Calculated properties

## clean molybdenum (110) surface, reaction [C2H5S]* + Mo(CO)6 → [C2H5S]Mo(CO)5* + CO at a full inhibitor layer of ethanethiol (bound by EtSH → C2H5S* + ½ H2; 5.9 per nm²), in-plane cell area 1.54 nm², pressure of the gas 10 Pa
transition-state theory on rev-vdW-DF2//r²SCAN+rVV10 results
remark: not checked against measurements; from a constrained structure, not a true saddle; the final products' energy is unknown; with estimated vibrations
log10 of the net rate per site in s⁻¹ at 150 °C, ignoring competing reactions: -49.2
log10 of the net rate per site in s⁻¹ at 250 °C, ignoring competing reactions: -40.5
log10 of the net rate per site in s⁻¹ at 350 °C, ignoring competing reactions: -34.6

## NH2/NH-terminated amorphous Si3N4 (4.3 NH2/nm², 4.3 NH/nm²), reaction [C2H2N3]* + Mo(CO)6 → [C2H2N3]Mo(CO)5* + CO at a full inhibitor layer of 1,2,4-triazole (bound by triazole + NH2* → C2H2N3* + NH3; 3.4 per nm²), in-plane cell area 1.16 nm², pressure of the gas 10 Pa
transition-state theory on ωB97M-V//r²SCAN+rVV10 results
remark: not checked against measurements; its edge-sharing tetrahedra may be unusually reactive; one patch of a glass that a learned potential made; the slab has a lower form; with estimated vibrations
log10 of the net rate per site in s⁻¹ at 150 °C, ignoring competing reactions: -6.6
log10 of the net rate per site in s⁻¹ at 250 °C, ignoring competing reactions: -5.3
log10 of the net rate per site in s⁻¹ at 350 °C, ignoring competing reactions: -4.3

## methylated amorphous SiO2 with 2.8 × 10¹⁴ Si-CH3/cm² and 1.4 × 10¹⁴ OH/cm² (SiOCH model), reaction O-H* + Ru(EtCp)2 → O-Ru(EtCp)* + EtCpH (Ru(EtCp)2 = bis(ethylcyclopentadienyl)ruthenium) at a full inhibitor layer of (tert-butyl)(dimethylamino)dimethylsilane (bound by SiMe2(tBu)(NMe2) + H* → SiC6H15* + C2H7N; 0.7 per nm²), in-plane cell area 1.45 nm², pressure of the gas 10 Pa
transition-state theory on rev-vdW-DF2//r²SCAN+rVV10 results
remark: not checked against measurements; one patch of a glass that a learned potential made; the slab may have a lower form; with estimated vibrations
log10 of the net rate per site in s⁻¹ at 150 °C, ignoring competing reactions: -24.9
log10 of the net rate per site in s⁻¹ at 250 °C, ignoring competing reactions: -19.3
log10 of the net rate per site in s⁻¹ at 350 °C, ignoring competing reactions: -15.9

## clean copper (111) surface, reaction C5H4N* + H2 → pyridine + H* at a full inhibitor layer of pyridine (bound by pyridine → C5H4N* + ½ H2; 4.7 per nm²), in-plane cell area 1.48 nm², pressure of the gas 10 Pa
transition-state theory on r²SCAN+rVV10 results
remark: this method missed its lab check on layers' densities and losses
log10 of the net rate per site in s⁻¹ at 150 °C, ignoring competing reactions: -4.8
log10 of the net rate per site in s⁻¹ at 250 °C, ignoring competing reactions: -3.4
log10 of the net rate per site in s⁻¹ at 350 °C, ignoring competing reactions: -2.3
log10 of the net rate per site in s⁻¹ at 450 °C, ignoring competing reactions: -1.6

## bare Ru(0001), reaction aniline → NHPh* + H* (by N-H scission), 1.01 nm² cell, gas at 10 Pa
transition-state theory on r²SCAN+rVV10 results
remark: this method missed its lab check on sticking probabilities; assumes that the H is carried off; with estimated vibrations
log10 of the net rate per site in s⁻¹ at 150 °C, ignoring competing reactions: 4.0
log10 of the net rate per site in s⁻¹ at 250 °C, ignoring competing reactions: 4.4
log10 of the net rate per site in s⁻¹ at 350 °C, ignoring competing reactions: 4.3
log10 of the net rate per site in s⁻¹ at 450 °C, ignoring competing reactions: 4.3

## Si(100)-(2×1):H with one H per dimer atom, reaction SiH4 → SiH3* + H* (opening one of the surface's Si-Si bonds), in-plane cell area 1.18 nm², pressure of the gas 10 Pa
transition-state theory on rev-vdW-DF2//r²SCAN+rVV10 results
remark: this method missed its lab check on sticking probabilities
log10 of the net rate per site in s⁻¹ at 150 °C, ignoring competing reactions: -22.2
log10 of the net rate per site in s⁻¹ at 250 °C, ignoring competing reactions: -17.5
log10 of the net rate per site in s⁻¹ at 350 °C, ignoring competing reactions: -14.2
log10 of the net rate per site in s⁻¹ at 450 °C, ignoring competing reactions: -11.9

## a-HfO2 with a surface OH coverage of 6.7 per nm², reaction C2H5* → C2H4 + H* at a full inhibitor layer of iodoethane (bound by EtI → C2H5* + I*; 1.7 per nm²), supercell area of 1.19 nm²
transition-state theory on rev-vdW-DF2//r²SCAN+rVV10 results
remark: r2SCAN+rVV10 missed its lab check on layers' densities and losses; one patch of a glass that a learned potential made
log10 of the net rate per site in s⁻¹ at 150 °C, ignoring competing reactions: -8.7
log10 of the net rate per site in s⁻¹ at 250 °C, ignoring competing reactions: -4.6
log10 of the net rate per site in s⁻¹ at 350 °C, ignoring competing reactions: -1.7
log10 of the net rate per site in s⁻¹ at 450 °C, ignoring competing reactions: 0.3

## bare TiN(100), reaction Ru(chd)(CO)3 → RuC9H8O3* (in which its C bonds to the surface's N; Ru(chd)(CO)3 = tricarbonyl(1,3-cyclohexadiene)ruthenium), 1.16 nm² cell, gas at 10 Pa
transition-state theory on optB88-vdW//r²SCAN+rVV10 results
remark: r2SCAN+rVV10 missed its lab check on sticking probabilities; a structure isn't fully relaxed; the product can fall back, so it assumes a further step that takes 1 s; with estimated vibrations
log10 of the net rate per site in s⁻¹ at 150 °C, ignoring competing reactions: -1.0
log10 of the net rate per site in s⁻¹ at 250 °C, ignoring competing reactions: -3.7
log10 of the net rate per site in s⁻¹ at 350 °C, ignoring competing reactions: -5.5
log10 of the net rate per site in s⁻¹ at 450 °C, ignoring competing reactions: -6.8

## bare Pt(111), reaction Hf(NMe2)4 → C8H23HfN4* + H* (by C-H scission; Hf(NMe2)4 = tetrakis(dimethylamido)hafnium) at a full inhibitor layer of trimethoxy(propyl)silane (bound by Si(nPr)(OMe)3 → SiC6H15O3* + ½ H2; 1.8 per nm²), less one molecule per cell,, 1.67 nm² cell, gas at 10 Pa
transition-state theory on r²SCAN+rVV10 results
remark: not checked against measurements; assumes that the H is carried off; with estimated vibrations
log10 of the net rate per site in s⁻¹ at 150 °C, ignoring competing reactions: 2.7
log10 of the net rate per site in s⁻¹ at 250 °C, ignoring competing reactions: 4.0
log10 of the net rate per site in s⁻¹ at 350 °C, ignoring competing reactions: 4.0

## amorphous Ta2O5 with 4.7 OH per nm², reaction O-H* + Ru(chd)(CO)3 → O-Ru(CO)3(chd·H)* (Ru(chd)(CO)3 = tricarbonyl(1,3-cyclohexadiene)ruthenium), 1.27 nm² cell, gas at 10 Pa
transition-state theory on ωB97M-V//r²SCAN+rVV10 results
remark: r2SCAN+rVV10 missed its lab check on sticking probabilities; one patch of a glass that a learned potential made; other bonds change too; the product can fall back, so it assumes a further step that takes 1 s; the slab has a lower form; with estimated vibrations
log10 of the net rate per site in s⁻¹ at 150 °C, ignoring competing reactions: -7.4
log10 of the net rate per site in s⁻¹ at 250 °C, ignoring competing reactions: -9.0
log10 of the net rate per site in s⁻¹ at 350 °C, ignoring competing reactions: -10.1
log10 of the net rate per site in s⁻¹ at 450 °C, ignoring competing reactions: -10.9

## amorphous Al2O3 with 7.2 OH per nm², reaction Si(nBu)(OH)3 → C4H11O3Si* + H* (by O-H scission; Si(nBu)(OH)3 = butyltrihydroxysilane), 1.11 nm² cell, gas at 10 Pa
transition-state theory on ωB97M-V//r²SCAN+rVV10 results
remark: r2SCAN+rVV10 missed its lab check on sticking probabilities; crowded by its periodic images; one patch of a glass that a learned potential made; the product can fall back, so it assumes a further step that takes 1 s; the slab has a lower form
log10 of the net rate per site in s⁻¹ at 150 °C, ignoring competing reactions: -5.3
log10 of the net rate per site in s⁻¹ at 250 °C, ignoring competing reactions: -4.2
log10 of the net rate per site in s⁻¹ at 350 °C, ignoring competing reactions: -4.8
log10 of the net rate per site in s⁻¹ at 450 °C, ignoring competing reactions: -6.4

## clean tungsten (110) surface, reaction Hf(OtBu)4 → C16H35HfO4* + H* (by C-H scission; Hf(OtBu)4 = tetrakis(tert-butoxo)hafnium) at a full inhibitor layer of trimethoxy(propyl)silane (bound by Si(nPr)(OMe)3 → SiC5H13O2* + CH2O* + ½ H2; 2.0 per nm²), in-plane cell area 1.48 nm², pressure of the gas 10 Pa
transition-state theory on r²SCAN+rVV10 results
remark: not checked against measurements; an unconfirmed saddle; assumes that the H is carried off; the inhibitors move aside, over an unknown barrier; with estimated vibrations
log10 of the net rate per site in s⁻¹ at 150 °C, ignoring competing reactions: -16.6
log10 of the net rate per site in s⁻¹ at 250 °C, ignoring competing reactions: -14.8
log10 of the net rate per site in s⁻¹ at 350 °C, ignoring competing reactions: -13.6

## hydroxylated monoclinic ZrO2(-111) facet bearing 4.5 bridging OH groups per square nanometer, reaction O-H* + Hf(OtBu)4 → O-Hf(OtBu)3* + tBuOH (Hf(OtBu)4 = tetrakis(tert-butoxo)hafnium), in-plane cell area 1.33 nm², pressure of the gas 10 Pa
transition-state theory on r²SCAN+rVV10 results
remark: this method missed its lab check on sticking probabilities; includes a rearrangement of the surface
log10 of the net rate per site in s⁻¹ at 150 °C, ignoring competing reactions: 4.1
log10 of the net rate per site in s⁻¹ at 250 °C, ignoring competing reactions: 4.0
log10 of the net rate per site in s⁻¹ at 350 °C, ignoring competing reactions: 4.0
log10 of the net rate per site in s⁻¹ at 450 °C, ignoring competing reactions: 4.0

## Mo native oxide, modeled as a-MoO3 with 4.1 OH/nm², reaction MoCl5 → MoCl4* + Cl* at a full inhibitor layer of butanethiol (bound by BuSH + OH* → C4H9S* + H2O; 4.1 per nm²), in-plane cell area 1.46 nm², pressure of the gas 10 Pa
transition-state theory on rev-vdW-DF2//r²SCAN+rVV10 results
remark: not checked against measurements; a product has no bond to the surface, and might desorb; a surface atom is drawn up, over an unknown barrier; includes a rearrangement of the surface; may be too low, as electrons probably enter the slab's coarsely sampled conduction band; no saddle was found; one patch of a glass that a learned potential made; other bonds change too; the product can fall back, so it assumes a further step that takes 1 s; the products lie above the transition state; with estimated vibrations
log10 of the net rate per site in s⁻¹ at 250 °C, ignoring competing reactions: -7.4
log10 of the net rate per site in s⁻¹ at 400 °C, ignoring competing reactions: -8.8
log10 of the net rate per site in s⁻¹ at 550 °C, ignoring competing reactions: -9.6

## a-TiO2 with a surface OH coverage of 4.1 per nm², reaction Ru(EtCp)2 → Ru(EtCp)* + EtCp* (Ru(EtCp)2 = bis(ethylcyclopentadienyl)ruthenium), in-plane cell area 1.46 nm², pressure of the gas 10 Pa
transition-state theory on r²SCAN+rVV10 results
remark: this method missed its lab check on sticking probabilities; a higher saddle may lie on the way; one patch of a glass that a learned potential made; the product can fall back, so it assumes a further step that takes 1 s; the saddle covers only part of the step; the saddle may be that of another motion; with estimated vibrations
log10 of the net rate per site in s⁻¹ at 150 °C, ignoring competing reactions: -24.6
log10 of the net rate per site in s⁻¹ at 250 °C, ignoring competing reactions: -20.3
log10 of the net rate per site in s⁻¹ at 350 °C, ignoring competing reactions: -19.2
log10 of the net rate per site in s⁻¹ at 450 °C, ignoring competing reactions: -18.6

## bare WC(0001), ending in W, reaction SiMe3(NMe2) → C5H14NSi* + H* (by C-H scission; SiMe3(NMe2) = (dimethylamino)trimethylsilane), in-plane cell area 0.88 nm², pressure of the gas 10 Pa
transition-state theory on rev-vdW-DF2//r²SCAN+rVV10 results
remark: this method missed its lab check on sticking probabilities; a lower, reacted state exists
log10 of the net rate per site in s⁻¹ at 150 °C, ignoring competing reactions: 4.4
log10 of the net rate per site in s⁻¹ at 250 °C, ignoring competing reactions: 4.3
log10 of the net rate per site in s⁻¹ at 350 °C, ignoring competing reactions: 4.0
log10 of the net rate per site in s⁻¹ at 450 °C, ignoring competing reactions: 3.3